Formula & Symmetry & Case & Functional & Remark & Result \\
\hline
AlN & - & S$_\text{N}$-V$_\text{Al}$ complex, minimum-energy configuration at every charge state & DFT-r2SCAN & not checked against measurements & relaxation volume at charge -2, Fermi level at the top of the valence band 11.8 Å3; Ω$_{rel}$ for q = -2 with E$_F$ at the conduction-band minimum -1.7 Å3; linear strain dependence of the formation energy under in-plane biaxial tension on (001), defect charge -2, Fermi level pinned at the valence band edge -477 meV/%; strain derivative of the defect formation energy for uniaxial stress along [100] (tensile strain positive), charge state -2, E$_F$ at the VBM, minimum over defect orientations -185 meV/%; max. dE_f/dε over orientations (uniaxial stress ∥ [100], tensile ε > 0, q = -2, E$_F$ = E$_{VBM}$) -163 meV/% \\
monoclinic ZrO2 & P21/c & Mg on Zr's site next to N on O's site, in its lowest form at each charge & DFT-HSE06 & not checked against measurements & V$_{rel}$ (q = 0) 0.1 Å3 \\
m-HfO$_2$ & - & F$_\text{O}$-S$_\text{O}$ complex, minimum-energy configuration at every charge state & DD-r2SCAN & the pair may not be bound; not checked against measurements & relaxation volume at charge +3, Fermi level at the top of the valence band 7.2 Å3; Ω$_{rel}$ for q = +3 with E$_F$ at the conduction-band minimum 10.9 Å3; linear strain dependence of the formation energy under in-plane biaxial tension on (001), defect charge +3, Fermi level pinned at the valence band edge -195 meV/%; strain derivative of the defect formation energy under uniaxial tension along [100], charge state +3, Fermi level at the VBM 17 meV/% \\
4H-SiC & - & B$_\text{Si}$-C$_\text{i}$ complex, minimum-energy configuration at every charge state & DFT-r2SCAN & not checked against measurements & V$_{rel}$ (q = 0) 2.9 Å3; dE_f/dε for biaxial strain in the (001) plane, tension positive, q = 0 -89 meV/%; dE_f/dε for uniaxial stress ∥ [100] (ε > 0 in tension, q = 0, min. over orientations) -99 meV/%; rate of change of the formation energy with uniaxial-stress tensile strain along [100], q = 0, highest value over orientations 92 meV/% \\
GaN & - & S$_\text{N}$-V$_\text{N}$ complex, minimum-energy configuration at every charge state & DFT-r2SCAN & not checked against measurements & relaxation volume at charge +1, Fermi level at the top of the valence band 11.2 Å3; Ω$_{rel}$ for q = +1 with E$_F$ at the conduction-band minimum 16.9 Å3; linear strain dependence of the formation energy under in-plane biaxial tension on (001), defect charge +1, Fermi level pinned at the valence band edge -212 meV/%; strain derivative of the defect formation energy for uniaxial stress along [100] (tensile strain positive), charge state +1, E$_F$ at the VBM, minimum over defect orientations -114 meV/%; max. dE_f/dε over orientations (uniaxial stress ∥ [100], tensile ε > 0, q = +1, E$_F$ = E$_{VBM}$) -22 meV/% \\
θ-Al$_2$O$_3$ & C2/m, no. 12 & Zr$_\text{i}$ center, lowest-energy state along the hop path & DFT-HSE06 & a rival form or path lies close; not checked against measurements & relaxation volume at charge +2, Fermi level at the top of the valence band 24.8 Å3; Ω$_{rel}$ for q = +2 with E$_F$ at the conduction-band minimum 39.3 Å3 \\